Calculated properties

[DFT (r2SCAN)] Rh in Fm-3m, free-standing 0.94 nm thick (110) film, 7 atomic layers (remark: not checked against measurements; magnetic here, unlike the bulk, perhaps spuriously): excess energy over the bulk crystal (0 K) = 0.479 eV/atom, excess energy per nominal surface area (0 K) = 2.62 J/m²
[DFT (r2SCAN)] Os in P6_3/mmc, free-standing 3.09 nm thick (10-10) film, 26 atomic layers, both faces Os-terminated and cut 0.79 Å above the next layer (remark: not checked against measurements; magnetic here, unlike the bulk, perhaps spuriously): excess energy over the bulk crystal (0 K) = 0.207 eV/atom, excess energy per nominal surface area (0 K) = 3.65 J/m²
[RPBE on rescaled r2SCAN geometries] tantalum phosphide TaP in I4_1md, free-standing 0.65 nm diameter [110] nanowire, 10 atoms per repeat, as Ta5P5 (remark: not checked against measurements; partly reconstructed from the ideal cut): excess energy over the bulk crystal (0 K) = 0.841 eV/atom, excess energy per nominal surface area (0 K) = 1.38 J/m²
[DFT (r2SCAN)] intermetallic PtAl in P2_13, free-standing 1.46 nm thick (100) film, 12 atomic layers, both faces Al/Pt-terminated and cut 0.92 Å above the next Al/Pt layer (remark: not checked against measurements): excess energy over the bulk crystal (0 K) = 0.192 eV/atom, excess energy per nominal surface area (0 K) = 1.55 J/m²
[DFT (r2SCAN)] Cu in Fm-3m, free-standing 0.76 nm diameter [110] nanowire, 10 atoms per repeat (remark: not checked against measurements): excess energy over the bulk crystal (0 K) = 0.695 eV/atom, excess energy per nominal surface area (0 K) = 1.85 J/m²
[RPBE on rescaled r2SCAN geometries] titanium silicide TiSi2 in Cmcm, free-standing 0.46 nm thick (110) film, 8 atomic layers, both faces Si-terminated and cut 0.40 Å above the next Si layer (remark: not checked against measurements): excess energy over the bulk crystal (0 K, surplus atoms referred to diamond Si) = 0.605 eV/atom, excess energy per nominal surface area (0 K, surplus atoms referred to diamond Si) = 1.53 J/m²
[PBEsol on rescaled r2SCAN geometries] nickel silicide NiSi2 in Fm-3m, free-standing 0.62 nm thick (111) film, 6 atomic layers, both faces Si-terminated and cut 0.78 Å above the next Ni layer (remark: not checked against measurements): excess energy over the bulk crystal (0 K) = 0.331 eV/atom, excess energy per nominal surface area (0 K) = 1.26 J/m²
[DFT (r2SCAN)] platinum silicide PtSi in Pnma, free-standing 0.6 nm thick (001) film, 8 atomic layers, both faces Si-terminated and cut 0.66 Å above the next Pt layer (remark: not checked against measurements): excess energy over the bulk crystal (0 K) = 0.498 eV/atom, excess energy per nominal surface area (0 K) = 1.57 J/m²
[DFT (r2SCAN)] Al in Fm-3m, free-standing 1.28 nm diameter [110] nanowire, 23 atoms per repeat (remark: not checked against measurements): excess energy over the bulk crystal (0 K) = 0.338 eV/atom, excess energy per nominal surface area (0 K) = 1.10 J/m²
[DFT (PBEsol)] Co in P6_3/mmc, free-standing 0.43 nm diameter [10-10] nanowire, 6 atoms per repeat (remark: not checked against measurements): excess energy over the bulk crystal (0 K) = 1.868 eV/atom, excess energy per nominal surface area (0 K) = 3.12 J/m²
[PBEsol on rescaled r2SCAN geometries] Ru in P6_3/mmc, free-standing 0.64 nm thick (0001) film, 3 atomic layers (remark: not checked against measurements): excess energy over the bulk crystal (0 K) = 0.766 eV/atom, excess energy per nominal surface area (0 K) = 2.93 J/m²
[PBEsol on rescaled r2SCAN geometries] intermetallic RhAl in Pm-3m, free-standing 0.63 nm thick (110) film, 3 atomic layers (remark: not checked against measurements): excess energy over the bulk crystal (0 K) = 0.551 eV/atom, excess energy per nominal surface area (0 K) = 2.12 J/m²
[DFT (r2SCAN)] W in Im-3m, free-standing 0.63 nm thick (100) film, 4 atomic layers (remark: not checked against measurements; magnetic here, unlike the bulk, perhaps spuriously): excess energy over the bulk crystal (0 K) = 1.346 eV/atom, excess energy per nominal surface area (0 K) = 4.28 J/m²
[DFT (PBEsol)] Pt in Fm-3m, free-standing 0.39 nm thick (100) film, 2 atomic layers (remark: not checked against measurements): excess energy over the bulk crystal (0 K) = 1.076 eV/atom, excess energy per nominal surface area (0 K) = 2.25 J/m²
[DFT (r2SCAN)] Mo in Im-3m, free-standing 1.82 nm thick (111) film, 20 atomic layers (remark: not checked against measurements): excess energy over the bulk crystal (0 K) = 0.346 eV/atom, excess energy per nominal surface area (0 K) = 3.22 J/m²
[PBEsol on rescaled r2SCAN geometries] intermetallic RuAl in Pm-3m, free-standing 1.05 nm thick (110) film, 5 atomic layers (remark: not checked against measurements): excess energy over the bulk crystal (0 K) = 0.398 eV/atom, excess energy per nominal surface area (0 K) = 2.54 J/m²
[PBEsol on rescaled r2SCAN geometries] molybdenum silicide MoSi2 in I4/mmm, free-standing 0.58 nm diameter [110] nanowire, 9 atoms per repeat, as Mo3Si6 (remark: not checked against measurements; partly reconstructed from the ideal cut): excess energy over the bulk crystal (0 K) = 1.497 eV/atom, excess energy per nominal surface area (0 K) = 2.62 J/m²
[PBEsol on rescaled r2SCAN geometries] vanadium silicide VSi2 in P6_222, free-standing 0.79 nm diameter [2-1-10] nanowire, 18 atoms per repeat, as V6Si12 (remark: not checked against measurements; partly reconstructed from the ideal cut): excess energy over the bulk crystal (0 K) = 0.956 eV/atom, excess energy per nominal surface area (0 K) = 2.44 J/m²
[PBEsol on rescaled r2SCAN geometries] tungsten silicide WSi2 in I4/mmm, free-standing 2.27 nm thick (110) film, 10 atomic layers (remark: not checked against measurements): excess energy over the bulk crystal (0 K) = 0.188 eV/atom, excess energy per nominal surface area (0 K) = 2.56 J/m²
[PBEsol on rescaled r2SCAN geometries] Ir in Fm-3m, free-standing 0.39 nm thick (100) film, 2 atomic layers (remark: not checked against measurements; the relaxation wasn't fully converged): excess energy over the bulk crystal (0 K) = 1.513 eV/atom, excess energy per nominal surface area (0 K) = 3.30 J/m²
[DFT (r2SCAN)] Au in Fm-3m, free-standing 0.71 nm thick (111) film, 3 atomic layers (remark: not checked against measurements): excess energy over the bulk crystal (0 K) = 0.270 eV/atom, excess energy per nominal surface area (0 K) = 0.88 J/m²
[DFT (r2SCAN)] NbAs in I41md, free-standing 1.77 nm thick (001) film, 12 atomic layers, unlike faces with the top one Nb-terminated (remark: not checked against measurements; magnetic here, unlike the bulk, perhaps spuriously): excess energy over the bulk crystal (0 K) = 0.246 eV/atom, excess energy per nominal surface area (0 K) = 1.97 J/m²
[RPBE on rescaled r2SCAN geometries] intermetallic NiAl in Pm-3m, free-standing 0.91 nm diameter [100] nanowire, 16 atoms per repeat, as Al8Ni8 (remark: not checked against measurements): excess energy over the bulk crystal (0 K) = 0.597 eV/atom, excess energy per nominal surface area (0 K) = 1.80 J/m²
[RPBE on rescaled r2SCAN geometries] rhodium silicide RhSi in P2_13, free-standing 0.46 nm diameter [100] nanowire, 6 atoms per repeat, as Rh3Si3 (remark: not checked against measurements; partly reconstructed from the ideal cut): excess energy over the bulk crystal (0 K) = 1.070 eV/atom, excess energy per nominal surface area (0 K) = 1.49 J/m²